[PET-OMat-S (machine-learned potential)] CoPtPdNi [Pmmm] (remark: without LO-TO splitting): highest zone-center phonon frequency = 227 cm⁻¹
[MACE-MPA-0 (machine-learned potential)] ordered MgS₀.₈Se₀.₂ [R3m, no. 160] (remark: without LO-TO splitting): highest zone-center phonon frequency = 399 cm⁻¹